Calculated properties

The reaction Mg* + 2 Cl* + SMe2(g) → Mg vacancy + MgCl2(SMe2)(g) at a top Mg atom (originally bonded to 5 Cl) on MgCl2(10-14) (1.56 nm² cell) was studied in r2SCAN+rVV10 (remark: not checked against measurements), where its overall reaction energy per atom removed equals 2.34 eV.
Within r2SCAN with semicore states, an O atom (bonded to 4 In at 2.13 to 2.34 Å) in amorphous oxide of In and Ga in the atomic ratio 1:2 (non-defective cell, melt-quench realization 6) (remark: such values missed their lab check; a learned potential made the glass) is found to have a quadrupole coupling C_Q of ¹⁷O of -3.04 MHz.